optB88-vdW//rev-vdW-DF2 run on Al(CH3)3 on CO-covered, Al-terminated RuAl(100) (CO coverage 11.2 nm⁻²), simulation cell of 1.07 nm² in the surface plane (remark: the same calculation in rev-vdW-DF2 missed its lab check on clean surfaces; it may split as it lands; it binds differently on the clean surface) finished: adsorption energy difference from the bare surface (positive if weaker) = 1.01 eV
r²SCAN with semicore states run on In-Ga-Zn oxide (amorphous, 3:1:1 metal atomic ratio), O atom (bonded to 1 In, 2 Ga and 1 Zn at 1.90 to 2.31 Å), pristine structure from quench run 6 (remark: such values missed their lab check; a learned potential made the glass) finished: ¹⁷O quadrupolar coupling constant C_Q = 3.39 MHz